Within Boltzmann equation in PET-OMat, on a structure that the potential relaxed and DFT didn't, Y₃Cu₃O₈ (P6₃) (temperature: 300) is found to have an orientationally averaged κph at T = 300 K from the BTE with MLIP force constants of 3.32 W/mK, a largest eigenvalue of the κl tensor at 300 K (MLIP + BTE) of 3.85 W/mK, a lattice thermal conductivity along the least conductive direction at 300 K (BTE, machine-learned potential) of 3.06 W/mK, a lattice thermal conductivity anisotropy ratio κ_max/κ_min at 300 K (BTE, machine-learned potential) of 1.26, an isotopically pure mean κL at 300 K (MLIP, BTE) of 3.34 W/mK and a mode-averaged relative phonon linewidth ⟨Γ/ω⟩ (MLFF + BTE, 300 K) of 3.60 %.
Within Boltzmann equation in PET-MAD, on a structure that the potential relaxed and DFT didn't, RbYSiO₄ (P2₁2₁2₁) (temperature: 300) is found to have an orientationally averaged κph at T = 300 K from the BTE with MLIP force constants of 1.57 W/mK, a largest eigenvalue of the κl tensor at 300 K (MLIP + BTE) of 1.81 W/mK, a lattice thermal conductivity along the least conductive direction at 300 K (BTE, machine-learned potential) of 1.26 W/mK, a lattice thermal conductivity anisotropy ratio κ_max/κ_min at 300 K (BTE, machine-learned potential) of 1.44, an isotopically pure mean κL at 300 K (MLIP, BTE) of 1.57 W/mK and a mode-averaged relative phonon linewidth ⟨Γ/ω⟩ (MLFF + BTE, 300 K) of 2.90 %.